Crystal & Symmetry & Method & Remark & ΔE (vs. P-4m2 phase) [meV/atom] \\
\hline
tetragonal ScNbO4 & I4_1/a, No. 88 & BLYP & doubtful: it includes the strain energy of another functional's geometry & -114.1 \\